With binary-encounter-Bethe (BEB) theory on Hartree-Fock orbitals with an ωB97M-V threshold, we obtain for gaseous BH(NMe3) (name: hydrido(trimethylamine)boron) (remark: not checked against measurements; a ground state's spin is unsure) an electron-impact ionization rate coefficient (Maxwellian electrons, kT = 2 eV) of 2.2e-15 m³/s, an electron-impact ionization rate coefficient (Maxwellian electrons, kT = 3 eV) of 8.4e-15 m³/s, an electron-impact ionization rate coefficient (Maxwellian electrons, kT = 5 eV) of 3.1e-14 m³/s and an electron-impact ionization rate coefficient (Maxwellian electrons, kT = 10 eV) of 1.2e-13 m³/s. Calculations on gaseous AlH(NHtBu) (name: (tert-butylamido)hydridoaluminium) with binary-encounter-Bethe (BEB) theory on Hartree-Fock orbitals with an ωB97M-V threshold (remark: not checked against measurements) yield an electron-impact ionization rate coefficient (Maxwellian electrons, kT = 2 eV) of 8.4e-16 m³/s, an electron-impact ionization rate coefficient (Maxwellian electrons, kT = 3 eV) of 4.8e-15 m³/s, an electron-impact ionization rate coefficient (Maxwellian electrons, kT = 5 eV) of 2.6e-14 m³/s and an electron-impact ionization rate coefficient (Maxwellian electrons, kT = 10 eV) of 1.2e-13 m³/s. With binary-encounter-Bethe (BEB) theory on Hartree-Fock orbitals with an ωB97M-V threshold, we obtain for gaseous Hf(MeCp)2 (name: bis(methylcyclopentadienyl)hafnium) (remark: not checked against measurements; Hartree-Fock's electronic state may differ from DFT's; a ground state's spin is unsure) an electron-impact ionization rate coefficient (Maxwellian electrons, kT = 2 eV) of 4.3e-15 m³/s, an electron-impact ionization rate coefficient (Maxwellian electrons, kT = 3 eV) of 1.8e-14 m³/s, an electron-impact ionization rate coefficient (Maxwellian electrons, kT = 5 eV) of 7e-14 m³/s and an electron-impact ionization rate coefficient (Maxwellian electrons, kT = 10 eV) of 2.7e-13 m³/s. With binary-encounter-Bethe (BEB) theory on Hartree-Fock orbitals with an ωB97M-V threshold, we obtain for gaseous NbH3 (name: niobium trihydride) (remark: not checked against measurements; Hartree-Fock's electronic state may differ from DFT's; a structure keeps a stray imaginary mode) an electron-impact ionization rate coefficient (Maxwellian electrons, kT = 2 eV) of 4.5e-16 m³/s, an electron-impact ionization rate coefficient (Maxwellian electrons, kT = 3 eV) of 3e-15 m³/s, an electron-impact ionization rate coefficient (Maxwellian electrons, kT = 5 eV) of 1.6e-14 m³/s and an electron-impact ionization rate coefficient (Maxwellian electrons, kT = 10 eV) of 6.7e-14 m³/s. With binary-encounter-Bethe (BEB) theory on Hartree-Fock orbitals with an ωB97M-V threshold, we obtain for gaseous Zn(NCO) (name: (isocyanato)zinc) (remark: not checked against measurements) an electron-impact ionization rate coefficient (Maxwellian electrons, kT = 2 eV) of 2.1e-16 m³/s, an electron-impact ionization rate coefficient (Maxwellian electrons, kT = 3 eV) of 1.5e-15 m³/s, an electron-impact ionization rate coefficient (Maxwellian electrons, kT = 5 eV) of 9.1e-15 m³/s and an electron-impact ionization rate coefficient (Maxwellian electrons, kT = 10 eV) of 4.6e-14 m³/s. With binary-encounter-Bethe (BEB) theory on Hartree-Fock orbitals with an ωB97M-V threshold, we obtain for gaseous SiMe2F(NHSiMe3) (name: fluorodimethyl(trimethylsilylamino)silane) (remark: not checked against measurements) an electron-impact ionization rate coefficient (Maxwellian electrons, kT = 2 eV) of 3.4e-16 m³/s, an electron-impact ionization rate coefficient (Maxwellian electrons, kT = 3 eV) of 3.2e-15 m³/s, an electron-impact ionization rate coefficient (Maxwellian electrons, kT = 5 eV) of 2.4e-14 m³/s and an electron-impact ionization rate coefficient (Maxwellian electrons, kT = 10 eV) of 1.4e-13 m³/s. Calculations on gaseous HfCpMe (name: (cyclopentadienyl)(methyl)hafnium) with binary-encounter-Bethe (BEB) theory on Hartree-Fock orbitals with an ωB97M-V threshold (remark: not checked against measurements; Hartree-Fock's electronic state may differ from DFT's; spin-contaminated) yield an electron-impact ionization rate coefficient (Maxwellian electrons, kT = 2 eV) of 2.2e-15 m³/s, an electron-impact ionization rate coefficient (Maxwellian electrons, kT = 3 eV) of 1e-14 m³/s, an electron-impact ionization rate coefficient (Maxwellian electrons, kT = 5 eV) of 4.4e-14 m³/s and an electron-impact ionization rate coefficient (Maxwellian electrons, kT = 10 eV) of 1.7e-13 m³/s. Calculations on gaseous HfCl2(OH)2 (name: dichlorodihydroxohafnium) with binary-encounter-Bethe (BEB) theory on Hartree-Fock orbitals with an ωB97M-V threshold (remark: not checked against measurements; Hartree-Fock's electronic state may differ from DFT's) yield an electron-impact ionization rate coefficient (Maxwellian electrons, kT = 2 eV) of 1.6e-16 m³/s, an electron-impact ionization rate coefficient (Maxwellian electrons, kT = 3 eV) of 1.8e-15 m³/s, an electron-impact ionization rate coefficient (Maxwellian electrons, kT = 5 eV) of 1.4e-14 m³/s and an electron-impact ionization rate coefficient (Maxwellian electrons, kT = 10 eV) of 8.3e-14 m³/s. Calculations on gaseous RuEt (name: ethylruthenium) with binary-encounter-Bethe (BEB) theory on Hartree-Fock orbitals with an ωB97M-V threshold (remark: not checked against measurements; Hartree-Fock's electronic state may differ from DFT's; a species has a lower, rearranged form) yield an electron-impact ionization rate coefficient (Maxwellian electrons, kT = 2 eV) of 7.8e-16 m³/s, an electron-impact ionization rate coefficient (Maxwellian electrons, kT = 3 eV) of 4.5e-15 m³/s, an electron-impact ionization rate coefficient (Maxwellian electrons, kT = 5 eV) of 2.3e-14 m³/s and an electron-impact ionization rate coefficient (Maxwellian electrons, kT = 10 eV) of 9.9e-14 m³/s. Calculations on gaseous InMeF2 (name: difluoro(methyl)indium) with binary-encounter-Bethe (BEB) theory on Hartree-Fock orbitals with an ωB97M-V threshold (remark: not checked against measurements) yield an electron-impact ionization rate coefficient (Maxwellian electrons, kT = 2 eV) of 5e-17 m³/s, an electron-impact ionization rate coefficient (Maxwellian electrons, kT = 3 eV) of 6.1e-16 m³/s, an electron-impact ionization rate coefficient (Maxwellian electrons, kT = 5 eV) of 5.6e-15 m³/s and an electron-impact ionization rate coefficient (Maxwellian electrons, kT = 10 eV) of 3.9e-14 m³/s. Calculations on gaseous CH2(SiCl3)2 (name: bis(trichlorosilyl)methane) with binary-encounter-Bethe (BEB) theory on Hartree-Fock orbitals with an ωB97M-V threshold (remark: not checked against measurements) yield an electron-impact ionization rate coefficient (Maxwellian electrons, kT = 2 eV) of 2.5e-16 m³/s, an electron-impact ionization rate coefficient (Maxwellian electrons, kT = 3 eV) of 3e-15 m³/s, an electron-impact ionization rate coefficient (Maxwellian electrons, kT = 5 eV) of 2.5e-14 m³/s and an electron-impact ionization rate coefficient (Maxwellian electrons, kT = 10 eV) of 1.5e-13 m³/s. Calculations on gaseous SnMe3(OSiH3) (name: trimethyl(siloxo)tin) with binary-encounter-Bethe (BEB) theory on Hartree-Fock orbitals with an ωB97M-V threshold (remark: not checked against measurements) yield an electron-impact ionization rate coefficient (Maxwellian electrons, kT = 2 eV) of 3.2e-16 m³/s, an electron-impact ionization rate coefficient (Maxwellian electrons, kT = 3 eV) of 2.9e-15 m³/s, an electron-impact ionization rate coefficient (Maxwellian electrons, kT = 5 eV) of 2.1e-14 m³/s and an electron-impact ionization rate coefficient (Maxwellian electrons, kT = 10 eV) of 1.2e-13 m³/s.